DFT results

At the optB88-vdW//rev-vdW-DF2 level, the reaction BBB* → B2* + B* on Co/Si-terminated CoSi(100) (remark: the same calculation in rev-vdW-DF2 missed its lab check; the surface itself rearranges; an adsorbed atom has sunk below the surface; the saddle has no imaginary mode on a rigid slab) shows a reaction barrier measured from the adsorbed reactant of 0.87 eV. According to r2SCAN+rVV10//rev-vdW-DF2, surface decomposition of SiBrCl₂* to SiCl₂* + Br* on the Si termination of Mo₃Si(110) (remark: the same calculation in rev-vdW-DF2 missed its lab check) has a reaction barrier measured from the adsorbed reactant of 0.24 eV. According to optB88-vdW//rev-vdW-DF2, surface decomposition of CHNH₂* to CHNH* + H* on the Si termination of CoSi₂(111) (remark: the same calculation in rev-vdW-DF2 missed its lab check) has a reaction barrier measured from the adsorbed reactant of 0.95 eV. At the r2SCAN+rVV10//rev-vdW-DF2 level, the reaction Ta(CH3OH)(NH)* → Ta(NH)* + CH3OH* on N-terminated ε-TaN(10-11) (remark: the same calculation in rev-vdW-DF2 missed its lab check) shows a reaction barrier measured from the adsorbed reactant of 1.27 eV. According to RPBE//rev-vdW-DF2, Co(C₂H₄)Cl* dissociation into CoCl* and C₂H₄* on Co(0001) has a reaction barrier measured from the adsorbed reactant of 0.07 eV. At the r2SCAN+rVV10//rev-vdW-DF2 level, TaBr_ads → Ta_ads + Br_ads on TaSi₂(10-12), Si-terminated (remark: the same calculation in rev-vdW-DF2 missed its lab check) shows a reaction barrier measured from the adsorbed reactant of 1.53 eV. According to rev-vdW-DF2, CH₃N* → CH₂N* + H* on Al/Ir-terminated IrAl(110) (remark: this method missed its lab check) has a reaction barrier measured from the adsorbed reactant of 0.82 eV. At the RPBE//rev-vdW-DF2 level, the reaction SiH3* → SiH2* + H* on Si-terminated MnP-type RhSi(011) (axes b < a < c) shows a reaction barrier measured from the adsorbed reactant of 0.20 eV. According to optB88-vdW//rev-vdW-DF2, the reaction Ti(C6H6)* → Ti(cyclo[CCHCHCHCHCH])* + H* on Al-terminated γ-TiAl(110) (remark: the same calculation in rev-vdW-DF2 missed its lab check) has a reaction barrier measured from the adsorbed reactant of 1.87 eV. At the RPBE//rev-vdW-DF2 level, Mo(CH₂CHCHCH₂)(ads) → Mo(ads) + CH₂CHCHCH₂(ads) on Mo(110) shows a reaction barrier measured from the adsorbed reactant of 0.56 eV. According to r2SCAN+rVV10//rev-vdW-DF2, the reaction C2* → 2 C* on Si-terminated hexagonal MoSi2(10-11) (remark: the same calculation in rev-vdW-DF2 missed its lab check; the surface itself rearranges; a lower path, on which other bonds change too, may exist) has a reaction barrier measured from the adsorbed reactant of 2.27 eV. At the r2SCAN+rVV10//rev-vdW-DF2 level, the elementary step CH₃C(O)CHCCHC* + * → CH₂C(O)CHCCHC* + H* on Ru(0001) (remark: the same calculation in rev-vdW-DF2 missed its lab check) shows a reaction barrier measured from the adsorbed reactant of 0.40 eV. According to RPBE//rev-vdW-DF2, the reaction SiIN(CH3)2* → SiN(CH3)2* + I* on Si-terminated tetragonal WSi2(112) has a reaction barrier measured from the adsorbed reactant of 0.06 eV. According to RPBE//rev-vdW-DF2, acac loss from adsorbed SiH₃OC(CH₃)(CHC(CH₃)(O)), giving acac* + SiH₃*, on Ni/Si-terminated NiSi(111) (acac: acetylacetonate) (remark: a lower, chelated state may have been missed) has a reaction barrier measured from the adsorbed reactant of 0.44 eV. At the RPBE//rev-vdW-DF2 level, the surface reaction SiHN(C(CH₃)(NCH₃))(CH₃)(ads) → Me-amd(ads) + SiH(ads) on Rh(111) (Me-amd: N,N'-dimethylacetamidinate) shows a reaction barrier measured from the adsorbed reactant of 0.21 eV. According to RPBE//rev-vdW-DF2, the reaction SiI3N(C(CH3)(NCH3))(CH3)* → SiI2N(C(CH3)(NCH3))(CH3)* + I* on Ru/Si-terminated CsCl-type RuSi(110) (remark: a lower, chelated state may have been missed; the reactant is unbound in this method, so this means little) has a reaction barrier measured from the adsorbed reactant of 0.12 eV.